DFT results

With DFT (r2SCAN), we obtain for InGa2AlO6 (P6_3/mcm, #193) a net spin moment of 0.00 μB per atom.
Calculations on SrCo2P2 (I4/mmm) with DFT-PBEsol yield a formation energy from the elements of -0.91 eV per atom.
Calculations on YScO3 (R3c, #161) with DFT (r2SCAN) yield a volume per atom of 12.8 Å^3/atom.
Calculations on LaAlSiS5 (C2/c, #15) with r2SCAN+rVV10 yield a formation energy from the elements of -1.47 eV per atom.
With DFT (r2SCAN), we obtain for BeSc2SiN4 (P21) a volume per atom of 10.7 Å^3/atom.
With DFT (r2SCAN), we obtain for Co4NiIr5 (P2/c, #13) a bulk modulus B of 278 GPa.
Calculations on MnFeSi5 (Cmcm) with DFT (r2SCAN) yield a volume per atom of 13.1 Å^3/atom.
With DFT (r2SCAN), we obtain for Ti10In9Ge10 (P2_1, #4) a calculated electronic band gap of 0.00 eV.